compound & system & method & remark & result \\
\hline
O vacancy near the amorphous Al$_2$O$_3$/β-Ga$_2$O$_3$(-201) interface & z = 1.4 Å into amorphous Al$_2$O$_3$, with z = 0 at interface 1 & DFT (r2SCAN) & one site in one model; one charge is only metastable; a lower structure may be missing; the same calculation in HSE06 missed its lab check & ε(+2/+1) − E$_{VBM}$(β-Ga$_2$O$_3$) 3.21 eV \\
O vacancy with 2 N in place of 2 O beside it near the interface of amorphous SiO2 on β-Ga2O3(-201) & interface 1, 1.0 Å deep in β-Ga$_2$O$_3$ & DFT (r2SCAN) & one site in one model; a metastable level in HSE06; involves a charge at which two N have bonded as N2 or its anion; the defect moves or rebonds away from this site; includes a wider rearrangement of the stack; the same calculation in HSE06 missed its lab check & ε(+4/+3) − E$_{VBM}$(β-Ga$_2$O$_3$) 1.38 eV; ε(+3/+2) − E$_{VBM}$(β-Ga$_2$O$_3$) 1.28 eV \\